Computed values

InGa3Al2As2Sb4 in P1, no. 1, +1% [010] uniaxial strain; HSE06; longest distance from Ga to its first shell of neighbours: 2.694 Å; mean transverse strain: -0.231 %